Computed values

Q: What does r2SCAN with HSE06 band edges give for a S-on-B antisite (SB) in BCuHg2S4 [I-4, #82] (growth conditions giving the lowest defect formation energy)?
A: The formation energy (charge +1, Fermi level at VBM) is 2.35 eV and the formation energy (charge -1, Fermi level at VBM) is 3.95 eV.

Task: estimate the r2SCAN with HSE06 band edges result for Mg on Li's site in Li2PtH6 [Fm-3m] (in equilibrium with the phases into which the crystal would decompose).
Answer: formation energy (charge +1, Fermi level at VBM) -2.71 eV and formation energy (charge 0, Fermi level at VBM) 1.15 eV

Task: estimate the r2SCAN with HSE06 band edges result for P-site O (OP) in AlGa3P4 [I-42m, #121] (growth conditions giving the lowest defect formation energy).
Answer: formation energy (charge +1, Fermi level at VBM) 2.05 eV, formation energy (charge 0, Fermi level at VBM) 3.42 eV and formation energy (charge -1, Fermi level at VBM) 5.00 eV

Task: estimate the r2SCAN with HSE06 band edges result for a Sr monovacancy (VSr) in O6SbScSr2 [P21/c, #14] (growth conditions giving the lowest defect formation energy).
Answer: formation energy (charge +2, Fermi level at VBM) 3.19 eV, formation energy (charge +1, Fermi level at VBM) 3.53 eV, formation energy (charge -1, Fermi level at VBM) 4.79 eV and formation energy (charge -2, Fermi level at VBM) 6.02 eV

Q: What does r2SCAN with HSE06 band edges give for S-site F (FS) in InS [Pnnm, #58] (growth conditions giving the lowest defect formation energy)?
A: The formation energy (charge +1, Fermi level at VBM) is -0.78 eV and the formation energy (charge -1, Fermi level at VBM) is 2.66 eV.

Q: What does r2SCAN+rVV10 with HSE06 band edges give for Eu on Cu's site in CuAlTe2 [I-42d] (in the growth that favours it most) (remark: further charges may be stable)?
A: The formation energy (charge +2, Fermi level at VBM) is 1.93 eV, the formation energy (charge +1, Fermi level at VBM) is 1.53 eV and the formation energy (charge 0, Fermi level at VBM) is 3.33 eV.

Q: What does r2SCAN+rVV10 with HSE06 band edges give for a Cs self-interstitial (Cs_i) in CsPo2Sb [P21/c, #14] (growth conditions giving the lowest defect formation energy)?
A: The formation energy (charge +1, Fermi level at VBM) is 0.69 eV, the formation energy (charge 0, Fermi level at VBM) is 1.43 eV and the formation energy (charge -1, Fermi level at VBM) is 2.41 eV.

Task: estimate the r2SCAN with HSE06 band edges result for interstitial La in La2O2Se [P-3m1] (in the growth that favours it most) (remark: further charges may be stable).
Answer: formation energy (charge +3, Fermi level at VBM) -2.42 eV

Q: What does r2SCAN+rVV10 with HSE06 band edges give for a Sb-on-In antisite (SbIn) in Al2InSb3 [Cc, #9] (growth conditions giving the lowest defect formation energy) (remark: further charges may be stable)?
A: The formation energy (charge +2, Fermi level at VBM) is 0.48 eV, the formation energy (charge +1, Fermi level at VBM) is 0.84 eV and the formation energy (charge 0, Fermi level at VBM) is 1.59 eV.

Task: estimate the r2SCAN+rVV10 with HSE06 band edges result for Fe on Cu's site in CuHg2AlTe4 [Pmn21] (in the growth that favours it most).
Answer: formation energy (charge +2, Fermi level at VBM) 0.35 eV, formation energy (charge +1, Fermi level at VBM) 0.16 eV, formation energy (charge 0, Fermi level at VBM) 0.83 eV and formation energy (charge -1, Fermi level at VBM) 2.50 eV

Task: estimate the r2SCAN+rVV10 with HSE06 band edges result for interstitial Mg in Mg3HgSe4 [P-43m] (in the growth that favours it most) (remark: further charges may be stable).
Answer: formation energy (charge +2, Fermi level at VBM) -1.12 eV and formation energy (charge 0, Fermi level at VBM) 3.17 eV

Q: What does r2SCAN with HSE06 band edges give for Ba-site K (KBa) in Ba2DyO6Sb [Fm-3m, #225] (growth conditions giving the lowest defect formation energy) (remark: further charges may be stable)?
A: The formation energy (charge +1, Fermi level at VBM) is 1.48 eV, the formation energy (charge 0, Fermi level at VBM) is 1.20 eV and the formation energy (charge -1, Fermi level at VBM) is 1.79 eV.